[r²SCAN] hexagonal HfTiCSe (space group P-6m2): interband part of Im ε(ω) at a photon energy of 0.5 eV = 47, interband part of Im ε(ω) at a photon energy of 0.75 eV = 40, interband part of Im ε(ω) at a photon energy of 1 eV = 36, interband part of Im ε(ω) at a photon energy of 1.25 eV = 26, interband part of Im ε(ω) at a photon energy of 1.5 eV = 20, interband part of Im ε(ω) at a photon energy of 2 eV = 9.7
[r²SCAN+rVV10] hexagonal HfCl₃ (space group P6₃/mcm): interband part of Im ε(ω) at a photon energy of 0.5 eV = 0.38, interband part of Im ε(ω) at a photon energy of 0.75 eV = 0.31, interband part of Im ε(ω) at a photon energy of 1 eV = 0.14, interband part of Im ε(ω) at a photon energy of 1.25 eV = 0.08, interband part of Im ε(ω) at a photon energy of 1.5 eV = 0.06, interband part of Im ε(ω) at a photon energy of 2 eV = 0.04
[r²SCAN] tetragonal Mg₂ZrGa (space group P4/mmm): interband part of Im ε(ω) at a photon energy of 3 eV = 13, interband part of Im ε(ω) at a photon energy of 5 eV = 9.6
[r²SCAN] monoclinic Sc₆PSe₃S₂ (space group C2/m): interband part of Im ε(ω) at a photon energy of 3 eV = 3.1, interband part of Im ε(ω) at a photon energy of 5 eV = 8.3
[r²SCAN] tetragonal LaCuSbO (space group P4/nmm): interband part of Im ε(ω) at a photon energy of 0.5 eV = 6.8, interband part of Im ε(ω) at a photon energy of 0.75 eV = 9.8, interband part of Im ε(ω) at a photon energy of 1 eV = 10, interband part of Im ε(ω) at a photon energy of 1.25 eV = 5.1, interband part of Im ε(ω) at a photon energy of 1.5 eV = 3.1, interband part of Im ε(ω) at a photon energy of 2 eV = 1.8
[r²SCAN] CaZrCu4Al2 (space group P-6m2): interband part of Im ε(ω) at a photon energy of 0.5 eV = 37, interband part of Im ε(ω) at a photon energy of 0.75 eV = 35, interband part of Im ε(ω) at a photon energy of 1 eV = 21, interband part of Im ε(ω) at a photon energy of 1.25 eV = 17, interband part of Im ε(ω) at a photon energy of 1.5 eV = 17, interband part of Im ε(ω) at a photon energy of 2 eV = 18
[r²SCAN+rVV10] monoclinic Y₆CTe₃Se₂ (space group C2/m): interband part of Im ε(ω) at a photon energy of 0.5 eV = 23, interband part of Im ε(ω) at a photon energy of 0.75 eV = 8.0, interband part of Im ε(ω) at a photon energy of 1 eV = 10, interband part of Im ε(ω) at a photon energy of 1.25 eV = 8.3, interband part of Im ε(ω) at a photon energy of 1.5 eV = 6.7, interband part of Im ε(ω) at a photon energy of 2 eV = 5.2
[r²SCAN] Y2Sc3Pd4Si6 (space group Immm): interband part of Im ε(ω) at a photon energy of 3 eV = 14, interband part of Im ε(ω) at a photon energy of 5 eV = 7.8
[r²SCAN] tetragonal Ba₂Ag₇In (space group P-4m2): interband part of Im ε(ω) at a photon energy of 3 eV = 3.5, interband part of Im ε(ω) at a photon energy of 5 eV = 4.4
[r²SCAN] orthorhombic Zr₂Ti (space group Cmcm): interband part of Im ε(ω) at a photon energy of 0.5 eV = 92, interband part of Im ε(ω) at a photon energy of 0.75 eV = 65, interband part of Im ε(ω) at a photon energy of 1 eV = 59, interband part of Im ε(ω) at a photon energy of 1.25 eV = 42, interband part of Im ε(ω) at a photon energy of 1.5 eV = 32, interband part of Im ε(ω) at a photon energy of 2 eV = 28
[r²SCAN] MgPd7As2 (space group I4/mmm): interband part of Im ε(ω) at a photon energy of 3 eV = 12, interband part of Im ε(ω) at a photon energy of 5 eV = 5.2
[r²SCAN+rVV10] monoclinic NiV₂S₆ (space group C2/m): interband part of Im ε(ω) at a photon energy of 0.5 eV = 15, interband part of Im ε(ω) at a photon energy of 0.75 eV = 8.6, interband part of Im ε(ω) at a photon energy of 1 eV = 8.9, interband part of Im ε(ω) at a photon energy of 1.25 eV = 6.2, interband part of Im ε(ω) at a photon energy of 1.5 eV = 11, interband part of Im ε(ω) at a photon energy of 2 eV = 12
[r²SCAN] orthorhombic BaPt₂Ga (space group Pmmn): interband part of Im ε(ω) at a photon energy of 0.5 eV = 37, interband part of Im ε(ω) at a photon energy of 0.75 eV = 17, interband part of Im ε(ω) at a photon energy of 1 eV = 17, interband part of Im ε(ω) at a photon energy of 1.25 eV = 20, interband part of Im ε(ω) at a photon energy of 1.5 eV = 19, interband part of Im ε(ω) at a photon energy of 2 eV = 15
[r²SCAN] orthorhombic BaRh₅Si₃ (space group Cmcm): interband part of Im ε(ω) at a photon energy of 3 eV = 11, interband part of Im ε(ω) at a photon energy of 5 eV = 5.0
[r²SCAN] orthorhombic Mg₃Zn₂Ga₂ (space group Immm): interband part of Im ε(ω) at a photon energy of 0.5 eV = 57, interband part of Im ε(ω) at a photon energy of 0.75 eV = 24, interband part of Im ε(ω) at a photon energy of 1 eV = 16, interband part of Im ε(ω) at a photon energy of 1.25 eV = 17, interband part of Im ε(ω) at a photon energy of 1.5 eV = 19, interband part of Im ε(ω) at a photon energy of 2 eV = 49
[r²SCAN] tetragonal Mg₅AuZn₂ (space group I4/mcm): interband part of Im ε(ω) at a photon energy of 3 eV = 5.4, interband part of Im ε(ω) at a photon energy of 5 eV = 1.6
[r²SCAN] monoclinic Sc₆Pd₅Ge (space group P2/m): interband part of Im ε(ω) at a photon energy of 3 eV = 5.9, interband part of Im ε(ω) at a photon energy of 5 eV = 15
[r²SCAN] tetragonal Mn₂Pd₃ (space group I4/mmm): interband part of Im ε(ω) at a photon energy of 3 eV = 15, interband part of Im ε(ω) at a photon energy of 5 eV = 5.3
[r²SCAN] cubic Y₃Mg₃N (space group Fd-3m): interband part of Im ε(ω) at a photon energy of 0.5 eV = 54, interband part of Im ε(ω) at a photon energy of 0.75 eV = 48, interband part of Im ε(ω) at a photon energy of 1 eV = 38, interband part of Im ε(ω) at a photon energy of 1.25 eV = 31, interband part of Im ε(ω) at a photon energy of 1.5 eV = 25, interband part of Im ε(ω) at a photon energy of 2 eV = 11
[r²SCAN] tetragonal TbAg₂Si₂ (space group I4/mmm): interband part of Im ε(ω) at a photon energy of 3 eV = 14, interband part of Im ε(ω) at a photon energy of 5 eV = 9.1
[r²SCAN] trigonal Mo₂PtC (space group P-3m1): interband part of Im ε(ω) at a photon energy of 0.5 eV = 48, interband part of Im ε(ω) at a photon energy of 0.75 eV = 44, interband part of Im ε(ω) at a photon energy of 1 eV = 39, interband part of Im ε(ω) at a photon energy of 1.25 eV = 40, interband part of Im ε(ω) at a photon energy of 1.5 eV = 35, interband part of Im ε(ω) at a photon energy of 2 eV = 23
[r²SCAN] cubic YScNiIr (space group F-43m): interband part of Im ε(ω) at a photon energy of 3 eV = 9.7, interband part of Im ε(ω) at a photon energy of 5 eV = 10
[r²SCAN+rVV10] hexagonal Ba₂Au₂AsP (space group P-6m2): interband part of Im ε(ω) at a photon energy of 0.5 eV = 10, interband part of Im ε(ω) at a photon energy of 0.75 eV = 13, interband part of Im ε(ω) at a photon energy of 1 eV = 8.1, interband part of Im ε(ω) at a photon energy of 1.25 eV = 6.5, interband part of Im ε(ω) at a photon energy of 1.5 eV = 7.8, interband part of Im ε(ω) at a photon energy of 2 eV = 11
[r²SCAN] Ti2Zn3Ga3 (space group Pmmm): interband part of Im ε(ω) at a photon energy of 3 eV = 13, interband part of Im ε(ω) at a photon energy of 5 eV = 17
[r²SCAN] Heusler DyAg₂In: interband part of Im ε(ω) at a photon energy of 0.5 eV = 16, interband part of Im ε(ω) at a photon energy of 0.75 eV = 14, interband part of Im ε(ω) at a photon energy of 1 eV = 24, interband part of Im ε(ω) at a photon energy of 1.25 eV = 23, interband part of Im ε(ω) at a photon energy of 1.5 eV = 19, interband part of Im ε(ω) at a photon energy of 2 eV = 22
[r²SCAN+rVV10] cubic In₄Sb₃As (space group P-43m): interband part of Im ε(ω) at a photon energy of 0.5 eV = 2.6, interband part of Im ε(ω) at a photon energy of 0.75 eV = 2.7, interband part of Im ε(ω) at a photon energy of 1 eV = 3.0, interband part of Im ε(ω) at a photon energy of 1.25 eV = 3.6, interband part of Im ε(ω) at a photon energy of 1.5 eV = 5.7, interband part of Im ε(ω) at a photon energy of 2 eV = 11
[r²SCAN] tetragonal ScTaIr₆ (space group P4/mmm): interband part of Im ε(ω) at a photon energy of 3 eV = 25, interband part of Im ε(ω) at a photon energy of 5 eV = 12
[r²SCAN+rVV10] orthorhombic Ba₂Pd₂Bi₃ (space group Cmcm): interband part of Im ε(ω) at a photon energy of 0.5 eV = 30, interband part of Im ε(ω) at a photon energy of 0.75 eV = 33, interband part of Im ε(ω) at a photon energy of 1 eV = 27, interband part of Im ε(ω) at a photon energy of 1.25 eV = 23, interband part of Im ε(ω) at a photon energy of 1.5 eV = 23, interband part of Im ε(ω) at a photon energy of 2 eV = 14
[r²SCAN] tetragonal Y₂ZnGa (space group P4/mmm): interband part of Im ε(ω) at a photon energy of 0.5 eV = 13, interband part of Im ε(ω) at a photon energy of 0.75 eV = 10, interband part of Im ε(ω) at a photon energy of 1 eV = 15, interband part of Im ε(ω) at a photon energy of 1.25 eV = 28, interband part of Im ε(ω) at a photon energy of 1.5 eV = 34, interband part of Im ε(ω) at a photon energy of 2 eV = 24
[r²SCAN] ErMnGe (space group Pnma): interband part of Im ε(ω) at a photon energy of 0.5 eV = 32, interband part of Im ε(ω) at a photon energy of 0.75 eV = 26, interband part of Im ε(ω) at a photon energy of 1 eV = 23, interband part of Im ε(ω) at a photon energy of 1.25 eV = 22, interband part of Im ε(ω) at a photon energy of 1.5 eV = 20, interband part of Im ε(ω) at a photon energy of 2 eV = 14
[r²SCAN] tetragonal Mg₂Pd₅SnSi₂ (space group P4/mbm): interband part of Im ε(ω) at a photon energy of 0.5 eV = 101, interband part of Im ε(ω) at a photon energy of 0.75 eV = 51, interband part of Im ε(ω) at a photon energy of 1 eV = 45, interband part of Im ε(ω) at a photon energy of 1.25 eV = 32, interband part of Im ε(ω) at a photon energy of 1.5 eV = 23, interband part of Im ε(ω) at a photon energy of 2 eV = 14
[r²SCAN] ZrHg2In (space group P4/mmm): interband part of Im ε(ω) at a photon energy of 3 eV = 15, interband part of Im ε(ω) at a photon energy of 5 eV = 9.8